| Compound | Symmetry | System | Method | Remark | Result |
|---|---|---|---|---|---|
| HfO$_2$(-111) (monoclinic, fluorinated, F coverage 18.3 nm⁻²) | - | C atom (bonded to 2 H, N and C; C-N 1.48 Å, C-C 1.52 Å) of intact adsorbed Hf(NEtMe)4, at a coverage of 0.76/nm² | r²SCAN on r²SCAN+rVV10 geometries | the surface is metastable, as it has a lower form; a bond of the surface opens | ground-state q$_{Bader}$(C) 0.33 e; Bader charge on core-ionised C, counting the hole's positive charge -0.78 e; Bader electrons gained by the adsorbate upon core-hole creation (overestimates the charge transfer) 0.12 |
| bare Ni(111) | - | C atom (in C2H5S; bonded to 3 H and C) of reacted EtSH (split into C2H5S (on Ni) and H (on Ni)), coverage 1.20 per nm² | r²SCAN on r²SCAN+rVV10 geometries | other products may be lower | ground-state q$_{Bader}$(C) 0.01 e |
| monoclinic Ga$_2$O$_3$ | - | C–Hf defect pair (C$_{O}$–Hf$_{Ga}$), charge -1, on the Ga site with 6 O at 1.94 to 2.08 Å and the O site with 4 Ga at 1.87 to 2.08 Å, atom: C with 3 Ga at 1.86 to 1.97 Å and 1 Hf at 2.10 Å, part of the defect | r²SCAN | - | C Bader charge q (ground state) -1.66 e |
| clean anatase-TiO$_2$(101) slab | - | C atom (bonded to H, N and C; one of 2 alike) of intact adsorbed pyridine, at a coverage of 0.86/nm² | r²SCAN on r²SCAN+rVV10 geometries | - | ground-state q$_{Bader}$(C) 0.50 e; Bader charge on core-ionised C, counting the hole's positive charge -0.70 e; Bader electrons gained by the adsorbate upon core-hole creation (overestimates the charge transfer) 0.13; initial-state C 1s CLS range over like atoms (max − min) 0.07 eV |
| bare Ge(100) p(2×2) surface with tilted dimers | - | C atom (bonded to H and 2 C; one of 2 alike) of intact adsorbed thiophene, at a coverage of 0.78/nm² | r²SCAN on r²SCAN+rVV10 geometries | less sure, as electrons probably drifted into a level that the hole pulls down | Bader charge on core-ionised C, counting the hole's positive charge -1.25 e; Bader electrons gained by the adsorbate upon core-hole creation (overestimates the charge transfer) 0.44 |
| (101)-oriented α-cristobalite SiO$_2$ with a single-silanol surface concentration of 4.9 × 10¹⁴ cm⁻² | - | C atom (in C6H18N3V; bonded to 3 H and N; one of 6 alike) of the adsorbed product of the step O-H* + V(NMe2)4 → O-V(NMe2)3* + HNMe2, at a coverage of 0.61/nm² | r²SCAN on r²SCAN+rVV10 geometries | the product may have lower forms | ground-state q$_{Bader}$(C) 0.35 e; Bader charge on core-ionised C, counting the hole's positive charge -0.78 e; Bader electrons gained by the adsorbate upon core-hole creation (overestimates the charge transfer) 0.08; initial-state C 1s CLS range over like atoms (max − min) 0.23 eV |
| wurtzite AlN | P63mc | C on N's site next to Li on Al's site, charge -1, atom: C with 3 Al at 1.93 Å and 1 Li at 2.49 Å, part of the defect | r²SCAN | - | C Bader charge q (ground state) -1.87 e |
| Si$_{0.5}$Ge$_{0.5}$(100)(2×1) surface with one hydrogen atom bonded to each end of every dimer | - | C atom (in C6H18N3Ti; bonded to 3 H and N; one of 6 alike) of the adsorbed product of the step Si-H* + Ti(NMe2)4 → Si-Ti(NMe2)3* + HNMe2, at a coverage of 0.82/nm² | r²SCAN on r²SCAN+rVV10 geometries | one random arrangement of the alloy; the product may have lower forms | ground-state q$_{Bader}$(C) 0.35 e; Bader charge on core-ionised C, counting the hole's positive charge -0.77 e; Bader electrons gained by the adsorbate upon core-hole creation (overestimates the charge transfer) 0.15; initial-state C 1s CLS range over like atoms (max − min) 0.14 eV |